## AgInI2, nanosheet, uniaxially strained by -1.6% along a shortest lattice vector
HSE06@PBE results
conduction band minimum below the vacuum level: 3.18 eV